{"compound": "amorphous In-Zn oxide (In:Zn = 1:1)", "system": "O atom (bonded to 4 In at 2.14 to 2.60 Å), defect-free, quenched sample 1", "method": "r2SCAN with semicore states", "remark": "such values missed their lab check; a learned potential made the glass", "C_Q (e²qQ/h) of ¹⁷O [MHz]": -2.57}
{"compound": "clean W(110) surface", "system": "reaction Mo(NtBu)2(NMe2)2 → Mo(NtBu)2(NMe2)* + NMe2* (Mo(NtBu)2(NMe2)2 = bis(tert-butylimido)bis(dimethylamido)molybdenum) at a full inhibitor layer of acetylacetone (enol) (bound by Hacac → C5H7O2* + ½ H2; 2.7 per nm²), less one molecule per cell,, surface cell area 1.48 nm²", "method": "r2SCAN+rVV10", "remark": "its electronic state is in doubt", "Bader charge of the reacting W atom at the transition state [e]": 0.33, "Bader charge of the reacting Mo atom at the transition state [e]": 1.91, "Bader charge of the reacting N atom at the transition state [e]": -1.15}
{"compound": "a-InGaZnO (In:Ga:Zn = 1:3:6)", "system": "Zn atom (bonded to 3 O at 1.83 to 2.01 Å), defect-free, melt-quenched sample 1", "method": "HSE06 on r2SCAN geometries", "remark": "such values missed their lab check; a learned potential made the glass", "⁶⁷Zn C_Q [MHz]": 56.7}
{"compound": "wurtzite AlN with Si on 8.33% of the cation sites and C on 8.33% of the anion sites", "system": "zero external stress, random alloy modelled by one Al44Si4C4N44 SQS, no domain walls", "method": "LDA", "remark": "not checked against measurements", "e33 [C/m²]": 1.68, "e31 [C/m²]": -0.66, "e15 [C/m²]": -0.34, "effective piezoelectric stress coefficient e31,f of a clamped film [C/m²]": -1.17}
{"compound": "gas-phase reaction Zr(NMe2)3(SMe) → Zr(NMe2)3 + SMe", "method": "ωB97M(2)//PBE0-D3(BJ)", "remark": "not checked against measurements", "bond dissociation enthalpy (BDE) at 298 K [kJ mol⁻¹]": 374.1}
{"compound": "adsorbed H2O on Rh(211)", "method": "r2SCAN+rVV10//rev-vdW-DF2", "remark": "the same calculation in rev-vdW-DF2 missed its lab check on binding energies; the slab's lower magnetic state isn't used", "adsorption free energy in the harmonic approximation at 200 °C and 10 Pa [eV]": 0.23, "adsorption free energy in the harmonic approximation at 300 °C and 10 Pa [eV]": 0.43, "adsorption free energy in the harmonic approximation at 400 °C and 10 Pa [eV]": 0.63}
{"compound": "aqueous [Cu(C3H3NS)(H2O)5]²⁺", "system": "octahedral, doublet, ligand bound by 1 ring N; ligand, in any protonation state: thiazole", "method": "B3LYP-D4/C-PCM with no outer waters", "Cu–N_ring bond distance [Å]": 1.982, "shortest copper–water bond length [Å]": 2.027, "maximum Cu–O distance to coordinated water [Å]": 2.329}
{"compound": "gadolinium–gallium co-doped tetragonal ZrO2 (P42/nmc), on 6.25% and 6.25% of cation sites respectively, with 3.12% of O sites vacant as compensation", "system": "no applied stress, one SQS realization with cell contents Zr28Gd2Ga2O62", "method": "r²SCAN", "remark": "not checked against measurements", "smallest of the three pseudocubic lattice parameters [Å]": 5.105, "intermediate pseudocubic lattice parameter [Å]": 5.147, "largest of the three pseudocubic cell lengths [Å]": 5.149}
{"compound": "a-InGaZnO (In:Ga:Zn = 1:1:2)", "system": "metal with a share of the trapped electrons at an O vacancy holding one H (charge -1; with two electrons trapped on metals)", "method": "r2SCAN ΔSCF", "remark": "not checked against measurements; a learned potential made the glass; most sites may ionize in a larger cell; some sites include a lasting rearrangement of the glass; most sites are probably less stable than at charge +1", "1-sigma scatter of the Zn 2p core-electron binding energy shift (ΔCEBE) across 6 sites where the atom concerned is zinc [eV]": 0.17}
{"compound": "α-cristobalite SiO2 (101) with silanol number αOH = 4.9 nm⁻² (single silanols)", "system": "Cl atom (in Cl3H2Hf2O3; bonded to Hf; accepting an H bond from O; one of 3 alike) of the adsorbed product of the step Hf-O-H* + HfCl4 → Hf-O-HfCl3* + HCl (earlier: HfCl4 binds at O-H and loses Cl as HCl, then H2O replaces the grafted group's Cl with OH, releasing HCl (three times)), θ = 0.61 nm⁻²", "method": "PBEsol ΔSCF on r2SCAN+rVV10 geometries", "remark": "not checked against measurements; the product may have lower forms", "Cl 2p3/2 BE shift (reference: Cl attached to Hf in HfCl4 vapor) [eV]": -1.43}
{"compound": "glassy InGaZnO4", "system": "O atom (bonded to 1 In and 3 Zn; 3.72 Å from the defect) at interstitial H (charge -1; as a hydroxyl; nearest metals Zn at 2.3 Å, Zn at 2.5 Å, Ga at 2.6 Å, Zn at 2.6 Å and Ga at 2.7 Å)", "method": "LAK on r2SCAN geometries", "remark": "such values missed their lab check; a learned potential made the glass; metals trap two of the electrons, and in HSE06 such forms are almost never as stable as charge +1; the sign means little, as η is near 1", "C_Q (e²qQ/h) of ¹⁷O [MHz]": -3.10}
{"compound": "H elimination from cyclo[C(CH3)CH2CH2CH2CH2]* to give cyclo[C(CH3)CH2CH2CH2CH]* + H* on the Si-terminated (011) face of PtSi (b < a < c)", "method": "harmonic transition-state theory on r2SCAN+rVV10//rev-vdW-DF2", "remark": "the same calculation in rev-vdW-DF2 missed its lab check on barriers", "log10(k1/s⁻¹), forward step, T = 200 °C": 1.5, "log10(k1/s⁻¹), forward step, T = 300 °C": 3.6, "log10(k1/s⁻¹), forward step, T = 400 °C": 5.1, "log10 of the backward rate constant in site⁻¹ s⁻¹ at 300 °C and unit coverages": -1.0}
{"compound": "β-Si3N4(0001) with 6.0 NH2/nm² and 6.0 NH/nm²", "system": "band of the N-H stretch of weakly hydrogen-bonded NH bonded to two Si (one mode per cell) at the reacting site before the step N-H* + Hf(NEtMe)4 → N-Hf(NEtMe)3* + HNEtMe, 1.5 nm² surface cell", "method": "GGA-PBEsol", "remark": "not checked against measurements; rough, from few k-points", "absolute IR intensity A per cell (E ∥ surface, both directions summed) [km/mol]": 450}
{"compound": "the gas-phase reaction Al(N(CH3)2)2Cl → Al(N(CH3)2)Cl + N(CH3)2", "method": "a collision-limit estimate on ωB97M(2)//PBE0-D3(BJ) with Lindemann falloff", "remark": "not checked against measurements", "log₁₀ kub (s⁻¹), upper bound at T = 300 °C and p(N2) = 100 Pa": -15.0}
{"compound": "NH3* → NH2* + H* on EtCp-precovered Ir(111) (1.9 EtCp/nm²)", "system": "supercell area of 1.61 nm²", "method": "optB88-vdW//rev-vdW-DF2", "remark": "not checked against measurements", "ΔEr (each adsorbed species calculated separately) [eV]": 0.41}
{"compound": "(0001)-oriented GaN with an otherwise H-terminated surface and one Mg in place of the nearest top atom of the same kind that is not bound to the reacting site", "system": "reaction NH2* + H* → NH3(g) (recombinative desorption) at two neighbouring top atoms (Ga-NH2 and Ga-H), 0.75 ML H coverage, 1.05 nm² surface cell", "method": "RPBE//r2SCAN+rVV10", "remark": "not checked against measurements; the surface rearranged as it relaxed", "reaction energy to the separated products [eV]": 0.02, "surface reaction energy excluding product desorption [eV]": -0.76, "desorption energy of the gaseous product [eV]": 0.78}
{"compound": "scandium nickel silicide ScNi2Si2", "space_group": "I4/mmm", "system": "no grain boundaries, completely diffuse surface scattering, orientation average", "method": "RPBE + a Boltzmann size-effect model", "remark": "not checked against measurements; its bulk resistivity comes from a calculation that missed its lab check", "295 K resistivity of a 5 nm-thick film [uOhm cm]": 28.5, "295 K resistivity of a 10 nm-thick film [uOhm cm]": 23.3, "295 K resistivity of a 20 nm-thick film [uOhm cm]": 20.6, "295 K resistivity of a 50 nm-thick film [uOhm cm]": 19.1}
{"compound": "stack of two WSSe monolayers with opposing dipoles (S-W-Se/Se-W-S) in the AbA BcB arrangement", "system": "bottom-up stacking notation, uppercase anions, clamped-ion calculation in an external out-of-plane field D/ε0 (up is positive), top-minus-bottom vacuum potential difference with the external ramp removed", "method": "HSE06 on r2SCAN+rVV10 geometries", "remark": "not checked against measurements", "potential jump in a -2 V/nm applied perpendicular field [mV]": -2139.7, "potential jump in a 0 V/nm applied perpendicular field [mV]": -33.1, "potential jump in a 2 V/nm applied perpendicular field [mV]": 2073.3}
{"compound": "zinc blende GaN with Sc on 37.5% of the cation sites", "system": "stress-free, one quasi-random Ga30Sc18N48 cell", "method": "LDA", "remark": "not checked against measurements", "ΔE relative to wurtzite [meV per formula unit]": 62.1}
{"compound": "SnO2 (P42/mnm) doped on the O site at an atomic ratio S/(S+O) of 2.08% (1.1×10²¹ cm⁻³)", "system": "periodic array of neutral dopants, at the undoped r2SCAN lattice, site symmetry m, no spin-orbit coupling", "method": "LAK on r2SCAN geometries", "remark": "not checked against measurements; another form is close in energy, and other methods may prefer it; the valence band edge is ill-defined", "calculated mean energy of the S p level in the gap (above the valence band edge) [eV]": 0.27, "calculated bottom of the S p level in the gap (above the valence band edge) [eV]": 0.24, "calculated top of the S p level in the gap (above the valence band edge) [eV]": 0.31, "occupation of the in-gap S p state [%]": 100, "share on S of the S p level in the gap [%]": 44}
{"compound": "gaseous C(OH)2", "system": "name: dihydroxocarbon", "method": "PBE0-D3(BJ)//ωB97X-D3(BJ)", "remark": "not checked against measurements", "vertical IE [eV]": 9.63, "IE_ad [eV]": 8.78, "AEA (anion consists of loosely bound fragments) [eV]": 1.57, "vertical detachment energy of the anion (weakly bound fragments) [eV]": 1.36}
{"compound": "transfer of SiH from adsorbed cyclo[C(CH2CH3)(SiH)CHCHCHCH] to the (Ni,Si)-terminated (111) face of NiSi to leave an adsorbed EtCp ligand", "method": "optB88-vdW//rev-vdW-DF2", "remark": "not checked against measurements; the surface itself rearranges", "ΔEr (each adsorbed species calculated separately) [eV]": -0.90}
{"compound": "the gas-phase ligand exchange Ir(CH2CHCH2)(CO)3 + Si2H6 → IrH(CO)3 + CH2CHCH2SiH2SiH3", "method": "CCSD(T)//ωB97X-D3(BJ)", "remark": "not checked against measurements", "enthalpy change from reactants to products at 298 K [kJ mol⁻¹]": 25.1}
{"compound": "methyl-terminated OSG (SiCOH) with Me/Si ≈ 0.67 (Si27C18O45H54 cell)", "system": "reaction Si-CH3 + HF → Si-F + CH4 of one molecule with one Si-CH3 bond, site selected as typical, Si–C distance 1.83 Å, first shell of 3 O and 1 C for the attacked Si, 3 H and 1 Si for the leaving C, Si–C–neighbor angles 108°, 111°, 113°", "method": "r2SCAN on r2SCAN+rVV10 geometries", "remark": "barely checked against measurements; the glass is a bond-switching model; probably about 0.2 eV too low, to judge by coupled cluster on molecules", "ETS (vs. free gas + empty glass) [eV]": 1.54, "reaction barrier measured from the molecule's most stable state beside the bond [eV]": 1.84}